With ωB97M-V//r2SCAN+rVV10, we obtain for the reaction CuBr* → Cu vacancy + CuBr(g) at a top Cu atom (originally bonded to 3 Cl) on CuCl(110) (1.60 nm² surface cell) (remark: not checked against measurements; the whole slab distorted, so it may not be the real surface) a desorption energy of the etch product of 2.75 eV.
Calculations on the reaction Hf(NMe2)3* + F* → Hf vacancy + HfF(NMe2)3(g) at a top Hf atom (originally bonded to 6 F; already out on the surface, 6.3 Å from its lattice site) on F-terminated m-HfO2(-111) (18.3 F nm⁻²) (restructured surface, 1.31 nm² supercell) with ωB97M-V//r2SCAN+rVV10 (remark: not checked against measurements; the last uptake includes an O atom's return to its site; the surface has many rebuilt forms, and lower ones may exist; the surface is metastable, as it has a lower form) yield a desorption energy of the etch product of 2.88 eV.
Calculations on the reaction ZrI* + 3 F* → ZrF3I(g) at the added Zr atom (originally bonded to 6 F) on β-ZrF4(100) with one added ZrF4 unit (1.54 nm² cell) with r2SCAN+rVV10 (remark: not checked against measurements) yield a desorption energy of the etch product of 1.95 eV.
With rev-vdW-DF2//r2SCAN+rVV10, we obtain for the reaction Sn(NMe2)* + 3 F* → Sn vacancy + SnF3(NMe2)(g) at a top Sn atom (originally bonded to 5 O and 1 F) on fluorinated (110) surface of rutile SnO2 bearing 9.3 F atoms per nm² (1.29 nm² surface cell) (remark: not checked against measurements; a ligand is more a radical than an anion; electrons also move or pair; its electronic state is in doubt; sensitive to the slab's thickness) a desorption energy of the etch product of 5.41 eV.
With HSE06-D3(BJ)//r2SCAN+rVV10, we obtain for the reaction AlH* + 2 F* → Al vacancy + AlHF2(g) at a top Al atom (originally bonded to 6 F) on α-AlF3(01-12) at its sixfold site (1.92 nm² cell) (remark: not checked against measurements) a desorption energy of the etch product of 4.98 eV.